Computed values

Calculations on Mg1 Se2 Te1 Zn2 (space group No. 44) with DFT (LDA) yield a computed energy gap of 1.0 eV.

Calculations on Ni3InN (space group Pm-3m) with rMS-RPBEl yield a computed energy gap of 0.0 eV.

Calculations on S1 Te1 W1 (space group No. 164) (+0.8% biaxial strain parallel to (0001)) with LDA+SOC yield a computed energy gap of 0.2 eV.

With r²SCAN+D3(BJ), we obtain for Al2 Cd2 Se3 Te2 (space group No. 164) (at the lattice parameters of Mg₂Al₂Se₃Te₂) a computed energy gap of 1.3 eV.

Calculations on the Y-Sc-Cu-Ga compound YScCu₂Ga₂ (space group No. 164) with vdW-DF3-opt1 yield a computed energy gap of 0.0 eV.

Calculations on ordered InP₀.₂₅As₀.₇₅ (space group No. 156) with hybrid DFT (HSE06) yield a computed energy gap of 0.6 eV.

With hybrid DFT (HSE06), we obtain for Al3BP3As (space group Pmm2) (+1% biaxial strain in the (001) plane, other dimensions held) a computed energy gap of 1.5 eV.

With LDA (VWN), we obtain for the Hf-Pd-Cu-In compound HfPdCuIn (space group No. 216) a computed energy gap of 0.0 eV.

Calculations on CsCl-type iron monosilicide (+2% biaxial strain parallel to (001)) with MVS yield a computed energy gap of 0.0 eV. As measured, unstrained FeSi (ε, B20, P213) has a band gap of 0.06 eV.

Calculations on Mg3BN3 (space group P4/mmm) (-2.4% uniaxial strain along [110]) with DFT (PBEsol) yield a computed energy gap of 0.2 eV.

Calculations on Hf2 Nb1 Se2 Te4 (space group No. 156) (uniaxial strain ε = +1.5% along [11-20]) with rVV10 yield a computed energy gap of 0.0 eV.

With HISS, we obtain for Ag2Te2Se (space group C2/m) (+3.6% shear strain between [100] and [010]) a computed energy gap of 0.0 eV.

Calculations on L12 Pt3Pb (space group Pm-3m) with optB88-vdW yield a computed energy gap of 0.0 eV.

Calculations on Be1 Hg1 S3 Te2 Zn3 (space group No. 8) with r²SCANh yield a computed energy gap of 1.4 eV.

With DFT (r2SCAN), we obtain for Ag2GeO3 (space group P212121) a computed energy gap of 0.4 eV. As measured, Ag2GeO3 (phase not stated) has a band gap of 1.8 eV.

With DFT (LDA), we obtain for the Sr-Ca-Pt-Au compound SrCaPtAu (space group No. 5) a computed energy gap of 0.0 eV.